Computed values

SCAN+rVV10 predicts that O-site N (N(O)) (next to 1 W) in hexagonal WO3 (P63/mcm) (1 out of 18) (remark: doubtful: it includes the strain energy of another functional's geometry) has a substitution energy of 4.85 eV.
GGA-PBEsol predicts that the (100) surface of CdZn2SSe2 (I-4m2) (10.0 Å film) has an electron affinity χ of 4.10 eV.
r2SCAN meta-GGA predicts that Sn4Ge3Si3 (Imm2) has an electronic density of states near the Fermi level (within about 0.4 eV) of 0.063 states/eV per atom.
r²SCAN+D3(BJ) predicts that an ultrathin sheet of Sn2Se3Te (Pm) (2-layer slab) (remark: doubtful: the gap is so narrow that the bands may be crossed or inverted) has a calculated band gap Eg of 0.13 eV.
optB88-vdW gives Hf2ZrNi (P4/mmm) an electronic density of states near the Fermi level (within about 0.4 eV) of 0.941 states/eV per atom.
r²SCAN+rVV10 predicts that the (100) surface of Co3Ni2O8 (C2/m) (4.4 Å film) has a workfunction of 5.63 eV.
r2SCAN meta-GGA predicts that neutral Ga on the Zn site (Ga(Zn)) (site 3 of 4) in Zn7Ga3 (P-1) (30-atom host supercell) has a mean radial displacement of the defect's first coordination shell (positive outward) of 0.057 angstrom and a maximum host-atom displacement of 0.167 angstrom.
optB88-vdW gives Sc3Pd2Al4 (P-6) a calculated band gap Eg of 0.00 eV.
r2SCAN meta-GGA gives Mn-site Ta (Ta(Mn)) in MnAl12 (Im-3) (1 out of 4) a substitution energy of 0.18 eV.
HSE06 hybrid DFT gives Te-site Br (Br(Te)) (4-fold site) in SrTe3 (P-421m) (1 out of 24) a calculated width of the largest electronic gap close to EF of 0.979 eV and a calculated energy of the lowest unoccupied state relative to the highest occupied state of 0.000 eV.
rev-vdW-DF2 predicts that neutral Cd on the Sn site (Cd(Sn)) (site 1 of 2) in CdSnO2 (Pmm2) (24-atom host supercell, chemical potentials taken from the elemental phases) (remark: doubtful: a label or description may not fit the structure that was computed) has an E_form of 1.48 eV.
r²SCAN+rVV10 predicts that a sheet of Sb4SeTe5 (P2/m) (2 layers) has a calculated smallest valence-to-conduction band gap at the same k-point of 0.582 eV.
GGA-PBEsol gives the (11-20) surface of LaGa2Ge2 (P-3m1) (8.8 Å film) a surface energy σ of 0.88 J/m2.
HSE06 hybrid DFT predicts that La2Fe4AsPN2 (Amm2) has an electronic density of states near the Fermi level (within about 0.4 eV) of 0.177 states/eV per atom, a spin polarisation near the Fermi level of -68.21 % and a maximum local spin moment of 3.250 μB.
MS-PBEl gives Ga-site Pb (Pb(Ga)) in LaGaAl (P63/mmc) (1 out of 8) (remark: doubtful: it includes the strain energy of another functional's geometry) a substitution energy of 0.27 eV.
HSE06 hybrid DFT gives the (10-10) facet of Mg2RuGa (P63/mmc) (7.5 Å slab) an electronic density of states near the Fermi level (within about 0.2 eV) of 0.313 states/eV per atom.
r²SCAN+SOC predicts that the (100) surface of Cd3Zn2SeTe4 (Imm2) (8.8 Å film) (remark: doubtful: it includes the strain energy of another functional's geometry) has a surface energy σ of 0.26 J/m2.
r²SCAN-L gives Y4BS3 (Cmmm) an E_form of -1.83 eV atom⁻¹.
r2SCAN meta-GGA gives a neutral N interstitial in CaMg4Ag2 (P42/mnm) (28-atom cell) an electronic density of states near the Fermi level (within about 0.4 eV) of 0.378 states/eV per atom.
r2SCAN meta-GGA predicts that Si-site Bi (Bi(Si)) (site 1 of 3) in VNi2Si3 (P-4m2) (doped with 8.33% bismuth) has an electronic density of states near the Fermi level (within about 0.4 eV) of 0.487 states/eV per atom and a spin polarisation near the Fermi level of 41.27 %.
GGA-PBEsol predicts that a neutral vacancy on the F sublattice (V(F)) (site 1 of 3) in MgSnFeF6 (C2) (27-atom host supercell, chemical potentials taken from the elemental phases) has an E_form of 4.85 eV.
DFT-LDA gives Se-site I (I(Se)) (site 2 of 2) in ZrSe2 (P63/mmc) (1 out of 24) (remark: doubtful: it includes the strain energy of another functional's geometry) a substitution energy of -0.49 eV.
MACE-MPA-0+D3(BJ) (machine-learned potential) gives RuIn3 (P42/mnm) an E_form of -0.12 eV atom⁻¹.
HSEsol predicts that ZrTi4Co (P4/mmm) has a magnetization M of 0.07 μB/atom.